With r2SCAN+U shifted to the HSE06 gap, we obtain for CoV3(PO4)4 [P1] a n(589 nm) at 9° from c of 1.26, a refractive index for 589 nm light polarised at an angle of 5° to the b-axis of 1.79 and a refractive index (589 nm, nearly ⊥ bc plane) of 1.95. Calculations on AgHBr [Fmmm] with r2SCAN+rVV10 shifted to the HSE06 gap yield a na(589 nm) of 1.99, an index of refraction along b at a wavelength of 589 nm of 1.96 and an index of refraction along c at a wavelength of 589 nm of 2.04. Calculations on BaBiO2F [P2_1/m] with r2SCAN shifted to the HSE06 gap yield a n (λ = 589 nm, E at 43° to a) of 1.82, a n(589 nm) at 15° from c of 1.93 and an index of refraction along b at a wavelength of 589 nm of 1.95. With r2SCAN+rVV10 shifted to the HSE06 gap, we obtain for YAgTeSe [P2_1] a n(589 nm) at 14° from c of 3.47, a n (λ = 589 nm, E at 13° to a) of 3.49 and an index of refraction along b at a wavelength of 589 nm of 3.49. With r2SCAN+rVV10 shifted to the HSE06 gap, we obtain for NaAgSn2Cl6 [R3] a n(E ⊥ c) at 589 nm of 2.05 and an index of refraction along c at a wavelength of 589 nm of 2.00. Calculations on TeO2 (tellurium dioxide) [Ima2] with r2SCAN shifted to the HSE06 gap yield a na(589 nm) of 2.30, an index of refraction along b at a wavelength of 589 nm of 2.21 and an index of refraction along c at a wavelength of 589 nm of 2.02. In experiments on TeO2 (P41212), the refractive index is 2.26 (in the basal plane). In experiments on TeO2 (tetragonal, P41212), the refractive index is 2.4295 (at 589 nm, along c). With r2SCAN+rVV10 shifted to the HSE06 gap, we obtain for MgSb [Pbca] a na(589 nm) of 5.00, an index of refraction along b at a wavelength of 589 nm of 4.48 and an index of refraction along c at a wavelength of 589 nm of 4.32. Calculations on C12H14CaN2O8 [C2/m] with r2SCAN+rVV10 shifted to the HSE06 gap yield a n (λ = 589 nm, E at 7° to a) of 1.55, a refractive index approximately perpendicular to (001) at a wavelength of 589 nm of 1.78 and an index of refraction along b at a wavelength of 589 nm of 1.85. With r2SCAN+U shifted to the HSE06 gap, we obtain for Bi2NiHfO6 [P2_1/c] an index of refraction along b at a wavelength of 589 nm of 2.47, a refractive index approximately perpendicular to (001) at a wavelength of 589 nm of 2.49 and a n (λ = 589 nm, E at 10° to a) of 2.52. With r2SCAN+U shifted to the HSE06 gap, we obtain for In3WO7 [P1] a n(589 nm) at 22° from c of 2.36, a refractive index for 589 nm light polarised at an angle of 25° to the b-axis of 2.38 and a n (λ = 589 nm, E at 6° to a) of 2.51. Calculations on RbNa2UCl6 [R3] with r2SCAN+U shifted to the HSE06 gap yield a n(E ⊥ c) at 589 nm of 1.69 and an index of refraction along c at a wavelength of 589 nm of 1.68. With r2SCAN+U+rVV10 shifted to the HSE06 gap, we obtain for BaMoCl6 [R-3] a n(E ⊥ c) at 589 nm of 2.08 and an index of refraction along c at a wavelength of 589 nm of 2.25.